Within PBEsol, B-steps, running along a close-packed direction with triangular microfacets, on the (111) surface of CoSi2 (fluorite structure, unreconstructed, terrace ending in a whole Si-Co-Si layer, one layer high, from the vicinal (331) surface with terraces 7.6 Å wide, lowest-energy edge termination in PBEsol at midway chemical potentials, whose least coordinated atom is Co with 6 neighbours, stoichiometric, mean over the Si atoms with 7 neighbours within 2.76 Å) is found to have an outward displacement from the bulk site (normal to the vicinal surface) of -0.06 Å and a mean change in its bond lengths from the bulk of -0.8 %.

The loosely packed step along the [11-2] direction on the (111) facet of Rh (Fm-3m) (vicinal (465), 13.3 Å terraces, step height 1 ML, no reconstruction, Rh site with CN = 6 for r_cut = 3.20 Å) was studied in PBEsol, where its outward displacement from the bulk site (normal to the vicinal surface) equals -0.14 Å, its mean change in its bond lengths from the bulk equals -2.7 % and its centre of its occupied d states (relative to the Fermi level) equals -2.21 eV.

Within r2SCAN, the CdTe(111) surface (F-43m) (Cd atom 0.73 Å below the topmost atom on the Cd-terminated side of a relaxed 18.9 Å thick (1×1) slab, other side Te-terminated, cleaved between planes 2.84 Å apart) (remark: may depend on the slab's thickness) is found to have an outward displacement from the bulk site of -1.45 Å, a lateral displacement from the bulk site of 0.10 Å, a Bader charge of 0.50 e and a shortest Cd-Te distance of 2.775 Å.

The loosely packed step along the [11-2] direction on the (111) facet of Al (Fm-3m) (vicinal (465), 14.2 Å terraces, step height 1 ML, no reconstruction, Al site with CN = 6 for r_cut = 3.41 Å) was studied in PBEsol, where its outward displacement from the bulk site (normal to the vicinal surface) equals -0.10 Å and its mean change in its bond lengths from the bulk equals -2.5 %.

The step along [1-10] on the (110) surface of MoSi2 (C11b structure, unreconstructed, one layer high, from the vicinal (1 1 -1) surface with terraces 7.8 Å wide, second lowest-energy edge termination in PBEsol at midway chemical potentials, whose least coordinated atom is Si with 5 neighbours, stoichiometric, for the Si atom with 5 neighbours within 3.13 Å) was studied in PBEsol, where its outward displacement from the bulk site (normal to the vicinal surface) equals 0.04 Å and its mean change in its bond lengths from the bulk equals -1.2 %.

the TaN(10-10) surface (P-6m2) (WC-type structure, 17.8 Å slab, relaxed in the 1×1 cell, cut between atomic planes 1.70 Å apart, with N outermost on one side and Ta on the other, on the side cut with Ta outermost, for the Ta atom 0.46 Å below the outermost atom) was studied in r2SCAN, where its outward displacement from the bulk site equals -0.18 Å, its lateral displacement from the bulk site equals 1.44 Å, its Bader charge equals 1.59 e and its shortest Ta-N distance equals 2.109 Å.

Within r2SCAN, the (311) surface of MgAl2O4 (Fd-3m) (spinel structure, 14.6 Å slab, relaxed in the 1×1 cell, a cut that shares one atomic plane's atoms between the two sides, with O outermost on both sides, on one of the slab's two faces, for the Al atom 0.73 Å below the outermost atom) (remark: may depend on the slab's thickness) is found to have an outward displacement from the bulk site of -0.22 Å, a lateral displacement from the bulk site of 0.44 Å, a Bader charge of 2.45 e and a shortest Al-O distance of 1.712 Å.

A kink in the step along [1-11] on the (110) surface of Mo (Im-3m) (unreconstructed, from the vicinal (15 10 -3) surface with kinks 9.9 Å apart and terraces 8.7 Å wide, for the Mo atom with 13 neighbours within 3.25 Å) was studied in PBEsol, where its outward displacement from the bulk site (normal to the vicinal surface) equals 0.03 Å, its mean change in its bond lengths from the bulk equals -0.7 % and its centre of its occupied d states (relative to the Fermi level) equals -2.93 eV.

Within r2SCAN, the (001) surface of HfSi2 (Cmcm) (C49 structure, axes c < a < b, 18.2 Å slab, relaxed in the 1×1 cell, cut between atomic planes 1.82 Å apart, with Hf and Si outermost on both sides, for the Hf atom 0.24 Å below the outermost atom) is found to have an outward displacement from the bulk site of -0.09 Å, a lateral displacement from the bulk site of 0.02 Å, a Bader charge of 1.43 e and a shortest Hf-Si distance of 2.63 Å.

The (100) surface of PtAl2 (Fm-3m) (fluorite-type structure, 17.7 Å slab, relaxed in the 1×1 cell, cut between atomic planes 1.47 Å apart, with Pt outermost on one side and Al on the other, on the side cut with Al outermost, for the Pt atom 1.29 Å below the outermost atom) was studied in r2SCAN, where its outward displacement from the bulk site equals 0.11 Å, its lateral displacement from the bulk site equals 0.00 Å, its Bader charge equals -4.42 e and its shortest Pt-Al distance equals 2.451 Å.

Within PBEsol, the step running along the [001] direction on the (110) facet of NiAl (Pm-3m) (1 ML step without reconstruction, from vicinal (320) (w_terrace = 10.1 Å), most stable step-edge termination at mid-range μ in PBEsol, CN_min = 8 (Al), ΔN_Al = +0.5 per period referenced to bulk and terraces, site average over 10-coordinate Ni, neighbour cutoff 2.98 Å) is found to have an outward displacement from the bulk site (normal to the vicinal surface) of -0.15 Å, a mean change in its bond lengths from the bulk of -2.0 % and a centre of its occupied d states (relative to the Fermi level) of -2.07 eV.

Within PBEsol, the step along [001] on the (110) surface of Ta (Im-3m) (unreconstructed, one layer high, from the vicinal (750) surface with terraces 13.9 Å wide, for the Ta atom with 8 neighbours within 3.41 Å) is found to have an outward displacement from the bulk site (normal to the vicinal surface) of -0.28 Å, a mean change in its bond lengths from the bulk of -3.4 % and a centre of its occupied d states (relative to the Fermi level) of -1.55 eV.

Within PBEsol, the A step (close-packed, with a square microfacet) on the (111) surface of NiSi2 (fluorite structure, unreconstructed, terrace ending in a whole Si-Ni-Si layer, one layer high, from the vicinal (112) surface with terraces 8.8 Å wide, third lowest-energy edge termination in PBEsol at midway chemical potentials, whose least coordinated atom is Ni with 4 neighbours, with 1 fewer Si atom per period than the crystal and its terraces would have, mean over the Si atoms with 9 neighbours within 2.80 Å) is found to have an outward displacement from the bulk site (normal to the vicinal surface) of 0.01 Å and a mean change in its bond lengths from the bulk of -0.7 %.

Within PBEsol, the step along [011] on the (100) surface of TiN (Fm-3m) (unreconstructed, one layer high, from the vicinal (5 -1 1) surface with terraces 7.4 Å wide, second lowest-energy edge termination in PBEsol at midway chemical potentials, whose least coordinated atom is Ti with 3 neighbours, with 0.5 fewer N atoms per period than the crystal and its terraces would have, mean over the Ti atoms with 5 neighbours within 2.53 Å) is found to have an outward displacement from the bulk site (normal to the vicinal surface) of -0.08 Å, a mean change in its bond lengths from the bulk of -0.9 % and a centre of its occupied d states (relative to the Fermi level) of -3.38 eV.

The (211) surface of BaF2 (Fm-3m) (fluorite-type structure, 16.4 Å slab, relaxed in the 1×1 cell, cut between atomic planes 1.26 Å apart, with Ba and F outermost on both sides, for the Ba atom 2.31 Å below the outermost atom) was studied in r2SCAN, where its outward displacement from the bulk site equals -0.03 Å, its lateral displacement from the bulk site equals 0.05 Å, its Bader charge equals 1.72 e and its shortest Ba-F distance equals 2.603 Å.

A kink in the [011]-oriented step on the (100) surface of Ag (Fm-3m) (no reconstruction, (29 -5 3) vicinal surface with 10.4 Å wide terraces and a kink-kink distance of 11.5 Å, average for 8-fold coordinated Ag atoms (neighbors within 3.44 Å)) was studied in PBEsol, where its outward displacement from the bulk site (normal to the vicinal surface) equals -0.04 Å, its mean change in its bond lengths from the bulk equals -0.8 % and its centre of its occupied d states (relative to the Fermi level) equals -4.06 eV.

An A-step kink (close-packed edge, square microfacet) on (111) terraces of Cu (Fm-3m) (no reconstruction, (9 7 13) vicinal surface with 8.5 Å wide terraces and a kink-kink distance of 6.3 Å, average for 9-fold coordinated Cu atoms (neighbors within 3.03 Å)) was studied in PBEsol, where its outward displacement from the bulk site (normal to the vicinal surface) equals -0.02 Å, its mean change in its bond lengths from the bulk equals -0.7 % and its centre of its occupied d states (relative to the Fermi level) equals -2.59 eV.

Within r2SCAN, the BaTiO3(100) surface (P4mm) (tetragonal perovskite structure, 15.9 Å slab, relaxed in the 1×1 cell, cut between atomic planes 1.99 Å apart, with Ti and O outermost on one side and Ba and O on the other, on the side cut with Ti and O outermost, for the O atom 0.05 Å below the outermost atom) (remark: in r2SCAN the structure is unstable, or nearly so, even before it's strained; may depend on the slab's thickness) is found to have an outward displacement from the bulk site of -0.01 Å, a lateral displacement from the bulk site of 0.08 Å, a Bader charge of -1.18 e and a shortest O-Ti distance of 1.776 Å.

Within r2SCAN, the RuAl(100) surface (Pm-3m) (asymmetric Ru/Al-terminated (1×1) slab, 17.9 Å thick, cut across a 1.49 Å interlayer gap and relaxed, top Ru atom of the Ru face) (remark: r2SCAN probably overstates the clean faces' magnetism) is found to have an outward displacement from the bulk site of -0.09 Å, a lateral displacement from the bulk site of 0.00 Å, a Bader charge of -1.02 e, a shortest Ru-Al distance of 2.564 Å and an atomic magnetic moment of 1.07 μB.

The A step (close-packed, with a square microfacet) on the (111) surface of Al3Sc (L12 structure, unreconstructed, one layer high, from the vicinal (223) surface with terraces 11.6 Å wide, second lowest-energy edge termination in PBEsol at midway chemical potentials, whose least coordinated atom is Al with 7 neighbours, with 0.33 fewer Sc atoms per period than the crystal and its terraces would have, mean over the Al atoms with 9 neighbours within 3.46 Å) was studied in PBEsol, where its outward displacement from the bulk site (normal to the vicinal surface) equals 0.15 Å and its mean change in its bond lengths from the bulk equals 1.0 %.

The B step (close-packed, with a triangular microfacet) on the (111) surface of Ir (Fm-3m) (unreconstructed, one layer high, from the vicinal (553) surface with terraces 10.2 Å wide, mean over the Ir atoms with 9 neighbours within 3.25 Å) was studied in PBEsol, where its outward displacement from the bulk site (normal to the vicinal surface) equals -0.07 Å, its mean change in its bond lengths from the bulk equals -1.1 % and its centre of its occupied d states (relative to the Fermi level) equals -3.24 eV.

the TiC(111) surface (Fm-3m) (top Ti atom on the Ti termination, 17.5 Å thick (1×1) slab with opposite C and Ti terminations, cut between layers 1.25 Å apart and relaxed) was studied in r2SCAN (remark: r2SCAN probably overstates the clean faces' magnetism), where its outward displacement from the bulk site equals -0.13 Å, its lateral displacement from the bulk site equals 0.00 Å, its Bader charge equals 1.21 e, its shortest Ti-C distance equals 2.058 Å and its atomic magnetic moment equals 0.75 μB.

Within PBEsol, the loosely packed step along the [1-100] direction on the (0001) facet of Co (P6_3/mmc) (unreconstructed monatomic steps, vicinal (11-28) surface, terrace width 4.9 Å, averaged over the two alternating steps and over Co atoms with coordination number 6 (cutoff 2.92 Å)) is found to have an outward displacement from the bulk site (normal to the vicinal surface) of -0.13 Å, a mean change in its bond lengths from the bulk of -2.8 %, a centre of its occupied d states (relative to the Fermi level) of -2.05 eV and an atomic magnetic moment of 1.89 μB.

The (100) surface of MgF2 (P42/mnm) (rutile-type structure, 18.4 Å slab, relaxed in the 1×1 cell, cut between atomic planes 0.49 Å apart, with F outermost on both sides, for the Mg atom 0.96 Å below the outermost atom) was studied in r2SCAN, where its outward displacement from the bulk site equals 0.02 Å, its lateral displacement from the bulk site equals 0.06 Å, its Bader charge equals 1.72 e and its shortest Mg-F distance equals 1.896 Å.

Within PBEsol, the loosely packed step along the [1-100] direction on the (0001) facet of Ru (P6_3/mmc) (unreconstructed monatomic steps, vicinal (1 1 -2 14) surface, terrace width 9.4 Å, averaged over the two alternating steps and over Ru atoms with coordination number 11 (cutoff 3.15 Å)) is found to have an outward displacement from the bulk site (normal to the vicinal surface) of 0.03 Å, a mean change in its bond lengths from the bulk of -0.4 % and a centre of its occupied d states (relative to the Fermi level) of -3.18 eV.

Within PBEsol, the step along [1-10] on the (110) surface of WSi2 (C11b structure, unreconstructed, one layer high, from the vicinal (1 1 -1) surface with terraces 7.8 Å wide, second lowest-energy edge termination in PBEsol at midway chemical potentials, whose least coordinated atom is Si with 5 neighbours, stoichiometric, for the Si atom with 5 neighbours within 3.13 Å) is found to have an outward displacement from the bulk site (normal to the vicinal surface) of 0.14 Å and a mean change in its bond lengths from the bulk of 0.0 %.

Within r2SCAN, the (111) surface of CoAl (Pm-3m) (16.3 Å slab, relaxed in the 1×1 cell, cut between atomic planes 0.81 Å apart, with Al outermost on one side and Co on the other, on the side cut with Al outermost, for the Co atom 0.88 Å below the outermost atom) (remark: r2SCAN probably overstates the clean faces' magnetism) is found to have an outward displacement from the bulk site of -0.07 Å, a lateral displacement from the bulk site of 0.00 Å, a Bader charge of -2.53 e, a shortest Co-Al distance of 2.358 Å and an atomic magnetic moment of 0.14 μB.

Within r2SCAN, the NiSi(100) surface (Pnma) (MnP-type structure, axes b < a < c, 15.3 Å slab, relaxed in the 1×1 cell, cut between atomic planes 0.87 Å apart, with Ni outermost on one side and Si on the other, on the side cut with Ni outermost, for the Si atom 1.00 Å below the outermost atom) (remark: r2SCAN probably overstates the clean faces' magnetism) is found to have an outward displacement from the bulk site of 0.52 Å, a lateral displacement from the bulk site of 0.94 Å, a Bader charge of 0.46 e and a shortest Si-Ni distance of 2.298 Å.